In3PAsSb [P3m1] / PBEsol / formation enthalpy -0.1 eV atom⁻¹
Al2Ni2LaMg [P-3m1] / LDA / near-Fermi-level density of states (DOS, window half-width ≈ 0.2 eV) 0.669 states/eV per atom
C6H4ClNO2 [P1], P = 4 GPa / r²SCAN+D3(BJ) / longest H–neighbour distance in the first coordination sphere 1.083 Å / ΔV/V -15.39 %
Al4Ni [I4/m], biaxially strained by -2.4% in the (001) plane / LDA / near-Fermi-level density of states (DOS, window half-width ≈ 0.2 eV) 0.411 states/eV per atom